DFT results

Calculations on an AgSbSe(010) slab in P-1, no. 2 with r2SCAN+rVV10 yield a γ_surf of 0.4 J/m2.